Computed values

fluorinated silica glass (SiOF) at 7 at.% F (simulated as Si36F8O68), one He atom, saddle point at a single cell's diffusion bottleneck, in an Si8O8 ring, centered 2.41 Å from the closest atom of the guest-free glass, closest contact d(He–O) = 2.52 Å by r²SCAN+rVV10 (remark: the glass is a bond-switching model) => helium partial charge from Bader analysis -0.01 e, displacement of the most displaced atom of the amorphous host 0.12 angstrom, strain energy stored in the glass 0.02 eV
amorphous organosilicate dielectric (SiCOH) with a CH2 bridge fraction of 0.25 (model composition Si32C16O48H32), one He atom, lowest-energy interstitial site of one cell, centre 2.93 Å from the nearest pristine host atom, shortest contact with the host He···H 2.93 Å, static configuration by r²SCAN+rVV10 (remark: the glass is a bond-switching model) => helium partial charge from Bader analysis -0.01 e, displacement of the most displaced atom of the amorphous host 0.01 angstrom, strain energy stored in the glass 0.00 eV
cubic Mo [Im-3m], interstitial He atom at a coherent twin interface on the (112) plane by r²SCAN => Bader charge of He at the lowest-energy site in the fault -0.17 e, dNN(He), lowest-energy fault site 1.864 angstrom, helium Bader net charge away from the fault (bulk-like site) -0.19 e, He nearest-neighbour distance far from the fault plane 1.926 angstrom, ΔV_rel at a site remote from the fault plane 6.1 Å^3
amorphous GeS2, one He atom, at one cell's bottleneck, in a ring of 9 Ge and 9 S atoms, centred 2.38 Å from the nearest atom of the undisturbed glass, closest contact He to S 2.76 Å, at the transition state by r²SCAN+rVV10 (remark: a learned potential made the glass) => helium partial charge from Bader analysis -0.03 e, displacement of the most displaced atom of the amorphous host 0.39 angstrom, strain energy stored in the glass 0.11 eV